Crystal & Symmetry & Method & Remark & Largest atomic moment [μB] & Magnetisation [T] & Lead of parallel spins over the best other order [meV per magnetic atom] \\
\hline
hexagonal FeNaCs$_2$F$_6$ & R-3m & r2SCAN+U & the magnetic order is undecided & 4.11 & 0.00 & 0.0 \\